HSE06 + one-dimensional multiphonon theory gives the S$_\text{Si}$–Cl$_\text{i}$ pair in diamond cubic elemental silicon (total spin moment of 0 μB in the +1 charge state and 1 μB in the 0 charge state) (remark: it has rearranged away from the named sites; one vibration describes it poorly; from an extrapolated curve; such values missed their lab check badly, and real capture can be far faster) a direct multiphonon-emission cross section for conduction-band electron capture at 300 K, q = +1 of 7e-14 cm², a direct multiphonon-emission cross section for conduction-band electron capture at 150 K, q = +1 of 7.9e-14 cm², a direct multiphonon-emission cross section for conduction-band electron capture at 450 K, q = +1 of 5.3e-14 cm², an electron capture coefficient C$_{n}$ at 300 K by direct multiphonon capture, initial charge state +1 of 1.4e-06 cm³/s and an activation energy of the electron capture cross-section near 300 K, charge state +1 of -0.01 eV. r2SCAN-D4//ωB97X-D3(BJ) gives the gas-phase dissociation YCl3(NHMe2) → YCl3 + HNMe2 (remark: not checked against measurements) a BDE at 0 K of 1.66 eV.